Simulation summary

We ran HISS on MgCs2I2Cl2 (I4/mmm, No. 139) (-1.5% uniaxial strain along [100]) and found that its calculated smallest direct gap is 5.043 eV, its energy relative to the unstrained cell is 0.523 meV/atom and its uniaxial stress, positive in tension is -0.304 GPa.
We ran GW (G0W0 from HSE06) on In2CdSiN4 (I-42m, No. 121) (at 15 GPa) and found that its calculated smallest direct gap is 2.698 eV.
We ran mTASK on HgAg2SiS4 (I-42m) and found that its calculated smallest direct gap is 1.589 eV.
We ran DD-r²SCANH on Li2Al2Se3Te (C2) and found that its calculated smallest direct gap is 4.213 eV.
We ran HISS on ordered ZnSe0.8Te0.2 (R3m, No. 160) and found that its calculated smallest direct gap is 1.822 eV.
We ran GW (G0W0 from HSE06) on Ag4S3O3 (P1, No. 1) (+2% biaxial strain in the (100) plane) (remark: doubtful) and found that its calculated smallest direct gap is 0.949 eV.
When rock-salt ScN (Fm-3m, No. 225) (+3% biaxial strain in the (110) plane, other dimensions held) is calculated with OFR2 (remark: doubtful: the gap is so narrow that the bands may be crossed or inverted), the calculated smallest direct gap is 0.957 eV. In experiments on unstrained ScN (rock-salt, Fm-3m), the smallest direct gap is 2.1 eV.
We ran GGA-PBEsol on BaSe2S (P-421m) (-1% uniaxial strain along [100]) and found that its calculated smallest direct gap is 0.977 eV.
We ran LDA on AlGa2In3P6 (Pmm2, No. 25) and found that its calculated smallest direct gap is 1.107 eV.
We ran GGA-PBEsol on ordered Mg0.5Hg0.5S (R3m, No. 160) (on the lattice of MgCdS2) and found that its calculated smallest direct gap is 0.732 eV.
We ran HSE06+D3 on 3R-WS2 (R3m, No. 160) (+2.25% shear strain between [11-20] and [0001]) and found that its calculated smallest direct gap is 2.421 eV, its energy relative to the unstrained cell is -0.163 meV/atom and its shear stress is 0.237 GPa. As measured, unstrained WS2 (3R, R3m) has a smallest direct gap of 2.06 eV (77 K, A exciton transition energy, exciton binding not added).
When Y2Se3 (C2/m, No. 12) (-1.5% biaxial strain in the (001) plane) is calculated with GGA-PBEsol, the calculated smallest direct gap is 1.570 eV.
When Sn3Si2Ge (Imm2, No. 44) is calculated with PBE0-1/3, the calculated smallest direct gap is 2.119 eV, the shear modulus (Hill average) is 44.48 GPa, the Young's modulus (Hill average) is 109.2 GPa, the Poisson's ratio (Hill average) is 0.228, the Vickers hardness (empirical estimate) is 6.716 GPa and the longitudinal speed of sound in a polycrystal is 5.046 km/s.
We ran TASK on NaSnH (P21/m) and found that its calculated smallest direct gap is 0.584 eV.
When ordered In0.25Al0.75Sb (P-43m, No. 215) is calculated with LDA, the calculated smallest direct gap is 0.953 eV.
When ordered BeZn0.5Hg0.5S2 (P-42m, No. 111) (-1% biaxial strain in the (001) plane) is calculated with AK13, the calculated smallest direct gap is 2.705 eV.
When Na2HgTe2 (I4/mmm) is calculated with HSEsol, the calculated smallest direct gap is 1.978 eV and the median energy of the optical transitions is 4.982 eV.
When CrMo2S2Se4 (P3m1, No. 156) (-1% biaxial strain in the (0001) plane) is calculated with HSEsol (remark: not the ground state; doubtful: the gap is so narrow that the bands may be crossed or inverted), the calculated smallest direct gap is 0.025 eV.
When ordered BeSn0.5Ge0.5P2 (I-4, No. 82) is calculated with SCAN0, the calculated smallest direct gap is 2.619 eV.
We ran r²SCAN50+SOC on Be2PbSnSeTe3 (Pm, No. 6) and found that its calculated smallest direct gap is 3.017 eV.
When HgRb2Se2 (I4/mmm, No. 139) is calculated with GW (G0W0 from PBE), the calculated smallest direct gap is 3.434 eV.
When ordered Mg0.25Cd0.5Zn0.25Se (Pm, No. 6) (at 2 GPa) is calculated with DD-RSH-CAM, the calculated smallest direct gap is 2.726 eV.
We ran HISS+SOC on Hg2BeTe3 (P3m1, No. 156) and found that its calculated smallest direct gap is 0.640 eV.
When MgSc2ZrO6 (R3) is calculated with GGA-PBEsol, the calculated smallest direct gap is 4.428 eV.